formula  space group  theory  density of states N(E) averaged over approximately EF ± 0.2 eV [states/eV per atom]
AgAuSn8  C222, #21  BEEF-vdW  0.466